Simulation summary

AMSET without the carriers' screening of phonons (r²SCAN's bands fitted to HSE06's, with spin-orbit coupling) gives Li2ZnSnS4 [Pc] an electron mobility at 900 K (AMSET) of 7 cm2/V·s, a maximum n-type power factor at 900 K (AMSET) of 3.2 μW/(cm K²), a Seebeck coefficient calculated with AMSET at 900 K and an electron concentration of 10¹⁹ cm⁻³ of -384 μV K⁻¹, a zT_max (n-type, 900 K, assumed κ_lat) of 0.24, an electron mobility μ_e at 900 K along the second-highest-mobility axis (AMSET) of 7 cm2/V·s and a 1/τ_POP (electrons, pure crystal, 900 K) of 324.4 per ps.

AMSET without the carriers' screening of phonons (r²SCAN's bands fitted to HSE06's, with spin-orbit coupling) gives CdBe2Se3 [Fdd2, orthorhombic] an electron mobility at 900 K (AMSET) of 24 cm2/V·s, a maximum n-type power factor at 900 K (AMSET) of 12.7 μW/(cm K²), a Seebeck coefficient calculated with AMSET at 900 K and an electron concentration of 10¹⁹ cm⁻³ of -367 μV K⁻¹, a zT_max (n-type, 900 K, assumed κ_lat) of 0.63, an electron mobility μ_e at 900 K along the second-highest-mobility axis (AMSET) of 26 cm2/V·s and a 1/τ_POP (electrons, pure crystal, 900 K) of 196.7 per ps.

AMSET without the carriers' screening of phonons (r²SCAN's bands fitted to HSE06's, with spin-orbit coupling) predicts that B2CS [I-42d] has an electron mobility at 900 K (AMSET) of 86 cm2/V·s, a maximum n-type power factor at 900 K (AMSET) of 37.5 μW/(cm K²), a Seebeck coefficient calculated with AMSET at 900 K and an electron concentration of 10¹⁹ cm⁻³ of -411 μV K⁻¹, a zT_max (n-type, 900 K, assumed κ_lat) of 1.52, an electron mobility μ_e at 900 K along the second-highest-mobility axis (AMSET) of 124 cm2/V·s and a 1/τ_POP (electrons, pure crystal, 900 K) of 30.6 per ps.